compound; space group; case; theory; remark; nearest-neighbour Ce–Si distance, charge state 0 [Å]; displacement of Ce from the lattice site in charge state 0 [Å]
GeSi₃; P-4m2, tetragonal; Ce at the Ge position, ordered phase of the alloy; r²SCAN; this charge state isn't settled; 2.79; 1.05